Eu3Ga2 (C2/c); r²SCAN; log-log slope of magnetic moment versus volume: 0.06; bulk modulus under hydrostatic loading: 33.4 GPa